Computed values

[HSE06] Cs2NaCrF6 (No. 225), (110) slab, slab thickness = 9.2 Å: largest atomic spin magnetic moment = 2.588 μ_B
[mBJ] InNbO4 (P2/c), Ag substituting for In, 25% Ag: largest atomic spin magnetic moment = 0.797 μ_B
[r2SCAN] BaCuCrS3 (P21/m): largest atomic spin magnetic moment = 2.917 μ_B
[PBEsol+SOC] Cs2RhF4Cl2 (No. 139): largest atomic spin magnetic moment = 0.506 μ_B, magnitude of the largest atomic orbital magnetic moment = 0.121 μ_B
[SOGGA] RbMnBr3 (P63/mmc) (remark: not the ground state): largest atomic spin magnetic moment = 4.362 μ_B; vs measured: ordered moment 3.6 μB (CsNiCl3 type, for Mn, extrapolated to 0 K, neutron diffraction)
[r2SCAN+D3(BJ)-ATM] RbK2TiCl6 (No. 148): largest atomic spin magnetic moment = 0.877 μ_B
[LDA] zinc-blende BeSe (F-43m), C substituting for Se, 1 in 27: largest atomic spin magnetic moment = 0.000 μ_B
[r2SCAN] CdGa6N2P5 (No. 44), short dopant–dopant distance: largest atomic spin magnetic moment = 0.123 μ_B
[r2SCAN] NaLa2TaO6 (R3), neutral La vacancy (site 1 of 2), 30-atom cell (remark: doubtful: the cell, or its vacuum, may be too small for this result): largest atomic spin magnetic moment = 0.969 μ_B
[SCAN+rVV10] VSe2 (P-6m2), sheet, 4 layers: largest atomic spin magnetic moment = 1.148 μ_B
[PBEsol] Zr2VN2 (No. 12), (100) slab, slab thickness = 9.0 Å (remark: doubtful: differences from other cells or methods may come from unequal k-meshes, smearings or other settings): largest atomic spin magnetic moment = 0.935 μ_B
[SOGGA] NdY3S6 (No. 11): largest atomic spin magnetic moment = 2.898 μ_B
[HISS] Ba2CuP2O8, (001)-oriented film, thickness ≈ 13 Å (remark: not the ground state): largest atomic spin magnetic moment = 0.795 μ_B
[HSE03] Ta2MoCo8Ni (P3m1), neutral Mo-on-Ta antisite (next to 10 Co, 3 Ni and 3 Ta), 36-atom cell: largest atomic spin magnetic moment = 2.053 μ_B
[BEEF-vdW] MgGd3AlS7 (P63): largest atomic spin magnetic moment = 6.746 μ_B
[AM05] Rb2VCl3F (No. 71) (remark: not the ground state): largest atomic spin magnetic moment = 2.745 μ_B
[TASK] MnBiS2Br (C2/m) (remark: not the ground state): largest atomic spin magnetic moment = 4.602 μ_B
[r2SCAN+D3(BJ)] IrS2O8 (No. 12): largest atomic spin magnetic moment = 0.501 μ_B
[r2SCAN] SrTaNO2 (P4mm), neutral Sr vacancy, 30-atom cell: largest atomic spin magnetic moment = 0.261 μ_B
[r2SCAN+rVV10] CuB2SnO6 (No. 2): largest atomic spin magnetic moment = 0.737 μ_B
[PBEsol] Cs2VF4 (I4/mmm), (001) surface, 21.9 Å film (remark: not the ground state; doubtful: the k-mesh, or the interpolation on it, may be too coarse): largest atomic spin magnetic moment = 2.333 μ_B
[PBEsol+D3(BJ)] Bi6Sb6O6AsS11 (Cmm2) (remark: doubtful): largest atomic spin magnetic moment = 0.009 μ_B
[r2SCAN] PbCuF4 (C2/m): largest atomic spin magnetic moment = 0.747 μ_B
[HISS] FrCrSe2 (No. 166), (11-20) slab, slab thickness = 7.7 Å: largest atomic spin magnetic moment = 3.358 μ_B
[rVV10] FeOBr (P2/c): largest atomic spin magnetic moment = 3.453 μ_B
[HSE06] NbCr2Se6 (No. 12): largest atomic spin magnetic moment = 3.085 μ_B
[r2SCAN] NiV2O6 (C2/c): largest atomic spin magnetic moment = 1.655 μ_B
[PBEsol+SOC] EuPtGe3 (No. 107): largest atomic spin magnetic moment = 6.470 μ_B, magnitude of the largest atomic orbital magnetic moment = 0.320 μ_B
[HSE06] Rb2NaRuF6 (No. 225): largest atomic spin magnetic moment = 0.881 μ_B
[HSE06] Fe6Co5Ni, (10-10) film, about 10 Å thick ({211} on the underlying cubic axes), with Ru for the outermost Fe: largest atomic spin magnetic moment = 3.357 μ_B
[PBEsol] La3Cr2N6 (I4/mmm), (101) surface, 11.2 Å film (remark: doubtful): largest atomic spin magnetic moment = 0.922 μ_B
[vdW-DF2] Ba2RuInO6 (No. 225) (remark: not the ground state): largest atomic spin magnetic moment = 1.915 μ_B